Within N12, As3 In5 O2 S1 (Pmm2) is found to have an energy of formation of -0.45 eV/atom.
W3Nb (Pm-3n) was studied in PBEsol, where its energy of formation equals 0.17 eV/atom.